DFT results

| crystal | symmetry | functional | result |
|---|---|---|---|
| Li2CdF4 | Cmmm | r2SCAN | volumetric mass density 3.98 g/cm3; formation energy with respect to competing phases 68 meV atom⁻¹ |
| B2P2O7F2 | P2_12_12 | r2SCAN | volumetric mass density 2.27 g/cm3; formation energy with respect to competing phases 62 meV atom⁻¹; E_coh 5.64 eV per atom |